Task: estimate the LAK result for ScNbO4 [C2/m] (remark: doubtful: it includes the strain energy of another functional's geometry).
Answer: relative energy E_rel (reference: P2/c structure) 21.51 meV atom⁻¹